Q: What does HSE12 give for Al6Ga2As5Sb3 (Cm, #8)?
A: The theoretical widest gap in the density of states around E_F is 1.057 eV and the theoretical gap between the highest occupied and lowest unoccupied levels is 1.057 eV.